DFT results

Q: What does r2SCAN give for Ba6Se4S (C2/m) (+1% biaxial strain in the (100) plane)?
A: The energy relative to the unstrained cell is 1.203 meV/atom and the mean in-plane stress, positive in tension is 0.550 GPa.

Task: estimate the r2SCAN result for tellurium(IV) oxide (#46) (strained +4.5% in shear between [001] and [100]).
Answer: energy relative to the unstrained cell 1.047 meV/atom and shear stress 0.442 GPa

Q: What does PET-OMat-S (machine-learned potential) give for Mg2CoSn (P63/mmc) (+0.5% biaxial strain in the (0001) plane)?
A: The energy relative to the unstrained cell is 0.514 meV/atom and the mean in-plane stress, positive in tension is 0.888 GPa.

Task: estimate the PET-MAD-S 1.6 (machine-learned potential) result for CsICl6 (#148) ((0001)-plane biaxial strain: -1.5%).
Answer: energy relative to the unstrained cell 0.885 meV/atom and mean in-plane stress, positive in tension -0.316 GPa